{"formula": "Ag2CuAl2", "sg": "No. 160", "case": "palladium incorporated on the copper sublattice (Pd_Cu), 1 in 7", "xc": "PBEsol", "density of states within about 0.4 eV of the Fermi level [states/eV per atom]": 0.304}
{"formula": "TiCo6Al5", "sg": "No. 65", "xc": "PBEsol", "density of states within about 0.4 eV of the Fermi level [states/eV per atom]": 0.607, "shear modulus (Hill average) [GPa]": 96.55, "Young's modulus (Hill average) [GPa]": 248.7, "Poisson's ratio (Hill average)": 0.288, "longitudinal speed of sound in a polycrystal [km/s]": 7.080, "transverse speed of sound in a polycrystal [km/s]": 3.863}
{"formula": "Zr2Nb2Fe4As3P", "sg": "No. 6", "xc": "LDA", "density of states within about 0.4 eV of the Fermi level [states/eV per atom]": 0.737}
{"formula": "Pt2Te3", "sg": "No. 12", "case": "silver incorporated on the platinum sublattice (Ag_Pt) (next to 6 Te), 1 in 12", "xc": "r2SCAN", "density of states within about 0.4 eV of the Fermi level [states/eV per atom]": 0.387}
{"formula": "Ta3NbMoS10", "sg": "Cm", "case": "Se substituting for S (site 7 of 10), 1 in 30", "xc": "r2SCAN+SOC", "remark": "doubtful: the average over energy may be far from the value at the Fermi level itself, and can even change the other way", "density of states within about 0.4 eV of the Fermi level [states/eV per atom]": 0.502}
{"formula": "ScCu2AlGa2", "sg": "Cccm", "xc": "mBEEF", "density of states within about 0.4 eV of the Fermi level [states/eV per atom]": 0.290}
{"formula": "TiAu2", "sg": "No. 139", "case": "lithium incorporated on the gold sublattice (Li_Au), 1 in 18", "xc": "r2SCAN+rVV10", "density of states within about 0.4 eV of the Fermi level [states/eV per atom]": 0.526, "spin polarisation near the Fermi level [%]": 42.38, "net spin moment of the cell [μB]": 4.979, "largest spin moment on one atom [μB]": 0.503}
{"formula": "Zr2PtNi3Si4", "sg": "No. 115", "xc": "MS-B86bl", "density of states within about 0.4 eV of the Fermi level [states/eV per atom]": 0.450}
{"formula": "6R-TaS2", "sg": "No. 160", "case": "arsenic incorporated on the tantalum sublattice (As_Ta) (site 2 of 2), 1 in 8", "xc": "rVV10", "density of states within about 0.4 eV of the Fermi level [states/eV per atom]": 0.378}
{"formula": "Sn3Si4C3", "sg": "No. 1", "xc": "AM05", "density of states within about 0.4 eV of the Fermi level [states/eV per atom]": 0.204}
{"formula": "Nb3WSeTe7", "sg": "No. 8", "case": "neutral tellurium vacancy defect (Vac_Te) (site 3 of 7), 36-atom cell", "xc": "HSE06", "density of states within about 0.4 eV of the Fermi level [states/eV per atom]": 0.609}
{"formula": "Y5TeSe5", "sg": "C2/m", "xc": "r2SCAN", "density of states within about 0.4 eV of the Fermi level [states/eV per atom]": 0.342}
{"formula": "η-Ti4Ni2O", "xc": "r2SCAN+rVV10", "density of states within about 0.4 eV of the Fermi level [states/eV per atom]": 0.754, "spin polarisation near the Fermi level [%]": 21.06, "largest spin moment on one atom [μB]": 0.450}
{"formula": "ZrTiCu2Si4", "sg": "No. 99", "case": "neutral silicon on the copper site (Si_Cu), 32-atom cell", "xc": "r2SCAN+SOC", "density of states within about 0.4 eV of the Fermi level [states/eV per atom]": 0.246}
{"formula": "Heusler NbRu2Al", "case": "lithium incorporated on the niobium sublattice (Li_Nb), 25% Li", "xc": "WC", "density of states within about 0.4 eV of the Fermi level [states/eV per atom]": 0.636}
{"formula": "Nb2VAu2", "sg": "No. 139", "xc": "PBEsol", "density of states within about 0.4 eV of the Fermi level [states/eV per atom]": 0.722}
{"formula": "KRuO4", "sg": "No. 88", "case": "cesium incorporated on the potassium sublattice (Cs_K), 1 in 4", "xc": "mBEEF", "density of states within about 0.4 eV of the Fermi level [states/eV per atom]": 0.403, "spin polarisation near the Fermi level [%]": 77.07, "net spin moment of the cell [μB]": 4, "largest spin moment on one atom [μB]": 0.511}
{"formula": "Hf2Ni", "sg": "I4/mcm", "xc": "HSE06", "remark": "doubtful: the average over energy may be far from the value at the Fermi level itself, and can even change the other way", "density of states within about 0.4 eV of the Fermi level [states/eV per atom]": 0.644}
{"formula": "TiMo3Se2Te6", "sg": "No. 156", "case": "phosphorus incorporated on the tellurium sublattice (P_Te) (site 1 of 6), 1 in 18", "xc": "HISS", "density of states within about 0.4 eV of the Fermi level [states/eV per atom]": 0.165}
{"formula": "PtAgBi2O6", "sg": "No. 146", "case": "phosphorus incorporated on the oxygen sublattice (P_O) (4-fold site), 1 in 18", "xc": "HSE06", "remark": "doubtful: the average over energy may be far from the value at the Fermi level itself, and can even change the other way", "density of states within about 0.4 eV of the Fermi level [states/eV per atom]": 0.200}
{"formula": "Hf2ZrCrN4", "sg": "No. 47", "xc": "r2SCAN+SOC", "density of states within about 0.4 eV of the Fermi level [states/eV per atom]": 0.317, "largest spin moment on one atom [μB]": 2.986, "largest orbital moment on one atom, in size [μB]": 0.014}
{"formula": "Hf2TiSnZn2N2", "sg": "Amm2", "xc": "optB86b-vdW", "density of states within about 0.4 eV of the Fermi level [states/eV per atom]": 0.547}
{"formula": "Zr2Ti3VC6", "sg": "No. 123", "case": "tantalum incorporated on the zirconium sublattice (Ta_Zr), 1 in 8", "xc": "HSE06", "density of states within about 0.4 eV of the Fermi level [states/eV per atom]": 0.196}
{"formula": "Ti2Rh", "sg": "No. 139", "case": "zinc incorporated on the rhodium sublattice (Zn_Rh), 1 in 9", "xc": "vdW-DF-cx", "density of states within about 0.4 eV of the Fermi level [states/eV per atom]": 0.665}
{"formula": "TcCl3", "sg": "C2/m", "case": "neutral Cl-on-Tc antisite, 32-atom cell", "xc": "rev-vdW-DF2", "density of states within about 0.4 eV of the Fermi level [states/eV per atom]": 0.700}
{"formula": "NbPdSi", "sg": "No. 62", "case": "nickel incorporated on the palladium sublattice (Ni_Pd), 1 in 8", "xc": "HSE12", "density of states within about 0.4 eV of the Fermi level [states/eV per atom]": 0.363}
{"formula": "Ti8Ir2AgAu", "sg": "No. 139", "xc": "MS2", "density of states within about 0.4 eV of the Fermi level [states/eV per atom]": 0.535}
{"formula": "HfRh6Si4", "sg": "P-6m2", "xc": "HSE06", "density of states within about 0.4 eV of the Fermi level [states/eV per atom]": 0.276}
{"formula": "LaRuIrP2", "sg": "No. 119", "xc": "r2SCAN+SOC", "density of states within about 0.4 eV of the Fermi level [states/eV per atom]": 0.434}
{"formula": "Sc4PdNi3", "sg": "R-3m", "xc": "HSE06", "density of states within about 0.4 eV of the Fermi level [states/eV per atom]": 0.520}
{"formula": "Ta3Mo5", "sg": "No. 65", "xc": "HSE06", "density of states within about 0.4 eV of the Fermi level [states/eV per atom]": 0.466}
{"formula": "MgPtGa3", "sg": "No. 107", "xc": "PBEsol", "density of states within about 0.4 eV of the Fermi level [states/eV per atom]": 0.335}